Computed values

Within PBEsol, the cadmium manganese selenide CdMn₃Se₄ (No. 164) (pressure: 1.5 GPa) is found to have a net magnetic moment of 0.62 μB per atom.

Within PBE, the cerium platinum silicide CePtSi₂ (No. 63) ((100) plane strained biaxially by +1%, remaining dimensions unchanged) is found to have a net magnetic moment of 0.11 μB per atom.

Within r2SCAN, CaMn3Co4O12 (Im-3) is found to have a net magnetic moment of 0.95 μB per atom.

Mn2SO6 (P42/mnm) was studied in PBE+U, where its net magnetic moment equals 0.00 μB per atom.

GeMnO₃ (No. 148) was studied in r2SCAN, where its net magnetic moment equals 0.60 μB per atom.

rock-salt neodymium monoselenide (No. 225) was studied in PBE, where its net magnetic moment equals 1.87 μB per atom.

the barium chromium oxide Ba₄Cr₂O₇ (No. 64) was studied in PBE+U, where its net magnetic moment equals 0.00 μB per atom.

MgEu (Pm-3m) (-2% uniaxial strain along [001]) was studied in PBE, where its net magnetic moment equals 3.58 μB per atom.